Simulation summary

HSE06 gives NaAg4F5 (R-3m) a calculated Eg^dir of 2.39 eV.